Calculated properties

Crystal; Space group; Theory; Average volume per atom [Å³ per atom]
RbK2PtGe4; Pmmn; r2SCAN+rVV10; 29.4